{"compound": "(101̄0) MgSc₄PtCu₂ surface", "space_group": "R3̄m, No. 166", "system": "film 5.4 angstroms in thickness", "method": "HISS", "remark": "doubtful: it includes the strain energy of another functional's geometry", "surface energy [J/m²]": 1.43}
{"compound": "(101̄1) HfCo₂P₂ surface", "space_group": "P3̄m1, No. 164", "system": "film 13.9 angstroms in thickness", "method": "r²SCAN+rVV10", "density of states within about 0.2 eV of the Fermi level [states/eV per atom]": 0.823}
{"compound": "BaLa₄FeCu₄O₁₃", "space_group": "P4/m, No. 83", "system": "neutral vacant O site (next to 2 Fe), 46-atom simulation cell", "method": "DFT (r2SCAN)", "remark": "doubtful", "net spin moment of the cell [μB]": 6.777}
{"compound": "ceria (cerium dioxide)", "system": "neutral Zn interstitial, oxygen-rich, 24 atoms/cell", "method": "DFT (PBEsol)", "formation energy [eV]": 2.95}
{"compound": "(101) Hf₂PdCu₂ surface", "space_group": "P4/mbm, No. 127", "system": "film 12.3 angstroms in thickness", "method": "DFT (r2SCAN)", "density of states within about 0.2 eV of the Fermi level [states/eV per atom]": 0.768}
{"compound": "ScMn₃S₄", "space_group": "Pm3̄m, No. 221", "method": "PET-OMat-S (machine-learned potential)", "remark": "not the ground state", "shear modulus (Hill average) [GPa]": 43.75, "Young's modulus (Hill average) [GPa]": 109.1, "highest zone-centre vibration of the computed cell [cm⁻¹]": 310.5, "energy of mixing from ScS and MnS in the Fm-3m structure [meV/atom]": -30.72, "Poisson's ratio (Hill average)": 0.246, "longitudinal speed of sound in a polycrystal [km/s]": 5.630}
{"compound": "La5FeAg2", "system": "(010) film, about 12 Å thick (on the ordered crystal's own axes)", "method": "hybrid DFT (HSE06)", "theoretical band gap [eV]": 0.00}
{"compound": "FrRbSb₃", "space_group": "Fmmm, No. 69", "system": "neutral Fr antisite on the Rb site, 30-atom host supercell, chemical potentials taken from the elemental phases", "method": "r²SCAN+D4+SOC", "formation energy [eV]": 0.03}